Simulation summary

DD-PBE0 on HSE06 geometries predicts that a pair made of W incorporated on the Hf sublattice and a missing O atom (WHf–VO) in monoclinic HfO2 (P21/c) (charge 0, spin 1, on the O site with 4 Hf at a mean 2.20 Å, about C1 symmetry, nucleus: Hf with 7 O at 2.04 to 2.27 Å, 3.33 Å from the atom with the most spin) has a net spin on the atom (in its Voronoi cell) of 0.003 electrons.
PBEsol on HSE06 geometries gives a pair made of vanadium incorporated on the Si sublattice and a C interstitial in 4H-SiC (4H polytype, charge +2, spin 1/2, on the quasi-cubic site of Si, about Cs symmetry, nucleus: Si with 4 C at 1.87 to 1.88 Å, 3.27 Å from the atom with the most spin, mean of 2 alike) a net spin on the atom (in its Voronoi cell) of 0.011 electrons.